First-principles data

(100)-oriented tetragonal CuPt$_2$Hf surface (space group I4/mmm), 7.9 Å slab
functional: r2SCAN+SOC
density of states N(E) averaged over approximately E$_F$ ± 0.2 eV: 0.783 states/eV per atom

(10$\bar{1}$0)-oriented trigonal In$_2$Ti$_6$N surface (space group P$\bar{3}$m1), 10.2 Å slab
functional: r²SCAN
work function: 4.2 eV

orthorhombic Rh$_5$Sr$_2$Sb$_4$ (space group Fmmm), bismuth incorporated on the antimony sublattice, on 1 of 12 sublattice sites
functional: r2SCAN+SOC
remark: doubtful: it includes the strain energy of another functional's geometry
substitution energy E$_{sub}$: 0.9 eV

stannite Cu2CdSiTe4 (space group I-42m), Zn substituting for Cd, 1 in 4
functional: GW (G0W0 from r2SCAN)
calculated largest spacing between adjacent energy levels near the Fermi level: 0.806 eV
calculated E$_{gap}$ (HOMO-LUMO): 0.806 eV

orthorhombic Y$_3$CTe (space group Cmcm), hafnium incorporated on the yttrium sublattice (14-fold site), on 1 of 18 sublattice sites
functional: v2-sregTM
density of states N(E) averaged over approximately E$_F$ ± 0.4 eV: 0.701 states/eV per atom

(010)-oriented monoclinic ordered Mg$_{0.5}$Cd$_{0.25}$Zn$_{0.25}$S surface (space group Cm), 8.0 Å slab
functional: LDA
IP: 6.6 eV

hexagonal AlCu$_3$ (space group P6$_3$/mmc)
functional: TPSS
density of states N(E) averaged over approximately E$_F$ ± 0.4 eV: 0.304 states/eV per atom

(110)-oriented orthorhombic Ga$_2$NP surface (space group Pmc2$_1$), 12.1 Å slab
functional: PBEsol
electron affinity χ: 4.2 eV

tetragonal SnSc$_5$Se$_4$ (space group I4/m)
functional: PBEsol
volume per atom: 21 Å^3/atom

rhombohedral scandium(III) bromide (space group R$\bar{3}$)
functional: HSE12
calculated direct band gap: 4.822 eV
expt.: optical gap 3.5 eV (p to d band edge, approximate, optical absorption)

Zr4GeP2 (space group P21/m)
functional: r²SCAN
lattice constant a: 3.738 Å
b lattice parameter: 12.41 Å
c: 6.287 Å

tetragonal Al$_5$Ga$_2$Ca$_2$ (space group P4/mmm), neutral aluminum monovacancy (12-fold site), vs. pure elements, 36 atoms/cell
functional: LDA
defect formation enthalpy ΔH$_f$: 0.5 eV